Computed values

Within r²SCAN with semicore states, an O atom (bonded to 2 In and 1 Ga at 1.80 to 2.09 Å) in amorphous phase of In-Ga-Zn-O with 1:3:2 cation stoichiometry (quenched structure 4, no defects) (remark: such values missed their lab check; a learned potential made the glass) is found to have a ¹⁷O quadrupole coupling constant (C_Q) of 4.39 MHz.
An O atom (bonded to 2 Ga and 1 Zn; 3.20 Å from the defect) at interstitial H (charge -1; as a hydroxyl; nearest metals Ga at 2.4 Å, In at 2.5 Å, In at 2.6 Å, Zn at 2.7 Å and In at 3.0 Å) in amorphous phase of In-Ga-Zn-O with 2:1:1 cation stoichiometry was studied in r²SCAN (remark: not checked against measurements; a learned potential made the glass; it may ionize in a larger cell; metals trap two of the electrons, and in HSE06 such forms are almost never as stable as charge +1; without the cell's charged background, about 0.2 eV higher per unit of positive charge; with the core hole its sign may differ), where its initial-state ΔBE(O 1s) vs. the O mean in the defect-free film equals 0.30 eV and its O 1s BE shift (initial state only, same atom, defective minus pristine) equals -0.05 eV.
Within LC-ωPBE-D3(BJ)/SMD//B3LYP-D4 with no outer waters, the aqueous conversion of [Ru(P2O7)(H2O)4]⁻ (octahedral, doublet, ligand bound by 2 phosphoryl O) to [Ru(HP2O7)(OH)(H2O)3]⁻ (octahedral, doublet, ligand bound by 2 phosphoryl O, protonated at phosphoryl O) (balanced by liquid water; ligand, in any protonation state: pyrophosphate) (remark: not checked against measurements) is found to have a change in standard Gibbs free energy at 25 °C of -3.5 kJ/mol.
a free-standing (111) film of 5 cation layers cut from monoclinic (P21/c) ZrO2 (with 4 HF taken up on each face per 49 Å² cell) was studied in r²SCAN+rVV10 (remark: not checked against measurements), where its average bond length of 4-fold coordinated surface O equals 2.20 angstrom, its Bader partial charge averaged over surface oxygen atoms bridging 4 cations equals -1.35 e, its mean bond distance from surface OH to its 2 neighbouring cations equals 2.14 angstrom, its mean QTAIM charge of surface OH with 2 nearest-neighbour cations equals -0.65 e, its mean bond distance from surface OH to its 3 neighbouring cations equals 2.27 angstrom and its mean QTAIM charge of surface OH with 3 nearest-neighbour cations equals -0.68 e.
Within LAK, Y_Al in the TiN(001)/a-Al<sub>2</sub>O<sub>3</sub>/TiN(001) stack with 5.2 excess O per nm² (3.6 Å from the electrode's outer plane at interface 1, in the amorphous Al2O3, at a site bonded to 1 N + 5 O, 8.6×10¹³ per cm²) (remark: one site in one model; the defect moves or rebonds away from this site) is found to have a Bader electrons gained by the electrode from the defect of -0.15 and a Bader effective charge of the Y atom (negative = electrons gained) of 2.31 e.
the reaction Ni(CH2CHCH2)2(g) + SiH3CH3(g) → NiSi(s) + 7/2 C2H2(g) + 9/2 H2(g) was studied in optB88-vdW//rev-vdW-DF2 (remark: this method missed its lab check, putting depositions too far uphill), where its electronic energy change of the reaction, ΔE equals 6.96 eV, its Gibbs free energy change at 200 °C for gaseous reactants and products each at 1 bar equals 2.31 eV, its Gibbs free energy change at 300 °C for gaseous reactants and products each at 1 bar equals 1.52 eV and its Gibbs free energy change at 400 °C for gaseous reactants and products each at 1 bar equals 0.71 eV.
An In atom (bonded to 4 O; to 5 O without the defect; 2.58 Å from the defect) at an O vacancy (charge 0; the missing O was bonded to 2 In and 1 Ga; nearest metals Ga at 1.2 Å, In at 1.8 Å, In at 2.6 Å, Ga at 3.3 Å and Zn at 3.6 Å) in low-density a-InGaZnO<sub>4</sub> model with ρ = 5.53 g·cm⁻³ was studied in r²SCAN (remark: not checked against measurements; a learned potential made the glass; with the core hole its sign may differ), where its initial-state ΔBE(In 1s) vs. the In mean in the defect-free film equals 0.26 eV and its In 1s BE shift (initial state only, same atom, defective minus pristine) equals 0.11 eV.
Within optB88-vdW//rev-vdW-DF2, the chd ligand (1,3-cyclohexadiene) bound to the Ir(211) surface (chd: 1,3-cyclohexadiene) (remark: the same calculation in rev-vdW-DF2 missed its lab check) is found to have an energy of adsorption (negative = exothermic) of -3.31 eV and a formation energy with CH<sub>4</sub>(g) and H<sub>2</sub>(g) as reference states of 3.19 eV.
the gas-phase reaction Co(MeCp)(chd) + NH3 → Co(NH2)(chd) + MeCpH (chd: 1,3-cyclohexadiene) was studied in ωB97M-V//PBE0-D3(BJ) (remark: not checked against measurements; unsure, as CCSD(T) disagrees; spin-contaminated; the products need a change of spin; the barrier from the reactants' complex may be much higher), where its one-step activation enthalpy at 298 K relative to the separated reactants equals 190.3 kJ/mol, its ΔG^‡ at 298 K, 1 bar for one step, referenced to isolated reactants equals 230 kJ/mol, its ΔG^‡ at 500 K, 1 bar for one step, referenced to isolated reactants equals 258 kJ/mol and its ΔG^‡ at 700 K, 1 bar for one step, referenced to isolated reactants equals 286 kJ/mol.
Within ωB97M-V//ωB97X-D3(BJ), the gas-phase dissociation MoCl2(NCMe)⁻ → MoCl2⁻ + MeCN (NCMe: acetonitrile) (remark: not checked against measurements; a ground state's spin is unsure) is found to have a reaction energy for dissociation at 0 K of 1.02 eV.
an isolated neutral N–Ta atom pair (zero of energy at infinitely separated atoms, lowest electronic state obtained) was studied in scalar-relativistic Hartree-Fock (remark: not checked against measurements), where its two-body interaction energy at 0.5 Å separation equals 764.5 eV, its two-body interaction energy at 0.6 Å separation equals 422.9 eV and its two-body interaction energy at 0.7 Å separation equals 238.7 eV.
*MoI<sub>3</sub> → *MoI<sub>2</sub> + *I on t-MoSi<sub>2</sub>(112) (tetragonal phase, Si-terminated) was studied in optB88-vdW//rev-vdW-DF2 (remark: the same calculation in rev-vdW-DF2 missed its lab check), where its activation barrier relative to the adsorbed reactant equals 0.00 eV.
polar orthorhombic (Pca21) HfO<sub>2</sub> with Ca on 3.12% of the cation sites and compensating vacancies on 1.56% of the O sites (polar-phase (001) in-plane lattice, ε<sub>∥</sub> = +3%, this phase in its lowest-energy epitaxial orientation, single quasirandom Hf<sub>31</sub>CaO<sub>63</sub> supercell) was studied in r²SCAN+rVV10 (remark: not checked against measurements), where its shortest edge length of the pseudo-cubic unit cell equals 4.937 angstrom, its length of the middle pseudocubic axis equals 5.172 angstrom and its largest of the three pseudocubic cell lengths equals 5.392 angstrom.
The removal of one surface atom as YCl3(g) on initially bare C-type (bixbyite) Y<sub>2</sub>O<sub>3</sub>(111) after HCl adsorption to a surface coverage of 3.1 per square nanometer (periodic surface cell, 1.94 nm² in area) was studied in rev-vdW-DF2//r²SCAN+rVV10 (remark: not checked against measurements; a rebuilt layer, which a real surface needn't reach; an upper bound), where its removal energy at the easiest site found, with any ligands taken from the surface equals 7.29 eV.
a ligand-exchange intermediate for WOF<sub>4</sub>(g) + Al(CH<sub>3</sub>)<sub>3</sub>(g) → WO(CH<sub>3</sub>)F<sub>3</sub>(g) + Al(CH<sub>3</sub>)<sub>2</sub>F(g) (singlet state, old and new bonds both present) was studied in ωB97X-V, where its W–F separation for the bond that undergoes scission in the reaction equals 2.01 angstrom, its W-F MBO (bond broken on reaction) equals 0.55, its Al–C separation for the bond that undergoes scission in the reaction equals 2.09 angstrom, its Al-C MBO (bond broken on reaction) equals 0.67, its r_W–C (bond formed during the reaction) equals 2.51 angstrom and its Mayer bond order (MBO) of the W–C bond created during the reaction equals 0.43.
Mo(NH<sub>2</sub>)Cl* → Mo(NH)Cl* + H* on the Mo/N-terminated β-Mo<sub>2</sub>N(001) surface was studied in RPBE//rev-vdW-DF2 (remark: the program warned about an electronic state), where its activation barrier relative to the adsorbed reactant equals 1.25 eV.